Calculated properties

Q: What does DFT-PBEsol give for Ti4AlN3 (P63/mmc) (+2.4% biaxial strain in the (0001) plane, other dimensions held)?
A: The energy difference ΔE with respect to the unstrained lattice is 19.74 meV per atom and the average in-plane normal stress (+ tensile, − compressive) is 11.52 GPa.

Task: estimate the PET-OMAD-S (machine-learned potential) result for NbGeO₄ (#65) (ε_biax = -2% in the (001) plane).
Answer: energy difference ΔE with respect to the unstrained lattice 11.96 meV per atom and average in-plane normal stress (+ tensile, − compressive) -9.289 GPa

Task: estimate the r2SCAN+D3(BJ) result for AlN (F-43m) (+3% shear strain between [110] and [001]).
Answer: energy difference ΔE with respect to the unstrained lattice 5.700 meV per atom and shear stress τ 5.921 GPa

Task: estimate the DFT-r2SCAN result for magnesium phosphide (#12) ((001)-plane biaxial strain: -2.4%, cell clamped out of plane).
Answer: energy difference ΔE with respect to the unstrained lattice 11.85 meV per atom and average in-plane normal stress (+ tensile, − compressive) -4.158 GPa

Q: What does PET-OMat-S (machine-learned potential) give for RhIn3 (P42/mnm) (+1.5% biaxial strain in the (110) plane)?
A: The energy difference ΔE with respect to the unstrained lattice is 3.756 meV per atom and the average in-plane normal stress (+ tensile, − compressive) is 1.702 GPa.

Q: What does PET-OMat-S (machine-learned potential) give for Al₃Sc₂SiGe (#2) (ε_biax = +3% in the (001) plane)?
A: The energy difference ΔE with respect to the unstrained lattice is 16.41 meV per atom and the average in-plane normal stress (+ tensile, − compressive) is 4.654 GPa.

Task: estimate the DFT-PBEsol result for Li₄NCl (#166) (ε_biax = +3% in the (101̄0) plane).
Answer: energy difference ΔE with respect to the unstrained lattice 5.245 meV per atom and average in-plane normal stress (+ tensile, − compressive) 2.535 GPa

Q: What does PET-OMat-S (machine-learned potential) give for Pt7Ni4 (P-1) (+1% biaxial strain in the (010) plane)?
A: The energy difference ΔE with respect to the unstrained lattice is 2.491 meV per atom and the average in-plane normal stress (+ tensile, − compressive) is 2.849 GPa.

Task: estimate the DFT-r2SCAN result for cesium hexafluorobromate (#166) (-3% uniaxial strain parallel to [0001]).
Answer: energy difference ΔE with respect to the unstrained lattice 1.379 meV per atom and σ_uniaxial (tensile > 0) -0.582 GPa

Q: What does r2SCAN+rVV10 give for GeAs2Te4 (R-3m) (-0.5% biaxial strain in the (0001) plane)?
A: The energy difference ΔE with respect to the unstrained lattice is 0.442 meV per atom and the average in-plane normal stress (+ tensile, − compressive) is -0.526 GPa.

Task: estimate the MACE-MPA-0 (machine-learned potential) result for SnSi₄CGe₄ (#119) (under +2.25% shear between [110] and [001]).
Answer: energy difference ΔE with respect to the unstrained lattice 0.840 meV per atom and shear stress τ 0.594 GPa

Task: estimate the SevenNet-0 (machine-learned potential) result for InSc₆YN₈ (#12) (ε_biax = +1% in the (001) plane).
Answer: energy difference ΔE with respect to the unstrained lattice 2.622 meV per atom and average in-plane normal stress (+ tensile, − compressive) 3.431 GPa

Q: What does r2SCAN+D3(BJ) give for cinnabar (mercury sulfide) (#154) (ε_biax = +1.5% in the (112̄0) plane)?
A: The energy difference ΔE with respect to the unstrained lattice is 1.537 meV per atom and the average in-plane normal stress (+ tensile, − compressive) is 0.711 GPa.

Task: estimate the PET-MAD-S 1.6 (machine-learned potential) result for AlCu₃ (#194) ((101̄0)-plane biaxial strain: -2.25%, cell clamped out of plane).
Answer: energy difference ΔE with respect to the unstrained lattice 12.68 meV per atom and average in-plane normal stress (+ tensile, − compressive) -7.918 GPa

Task: estimate the PET-OMAD-S (machine-learned potential) result for Nb3VO10 (P1) (+0.8% biaxial strain in the (001) plane).
Answer: energy difference ΔE with respect to the unstrained lattice 0.956 meV per atom and average in-plane normal stress (+ tensile, − compressive) 1.606 GPa

Task: estimate the MEAM (force field) result for Ni₅CoFe₂ (#47) (+2.4% uniaxial strain parallel to [001]).
Answer: energy difference ΔE with respect to the unstrained lattice 3.764 meV per atom and σ_uniaxial (tensile > 0) 4.514 GPa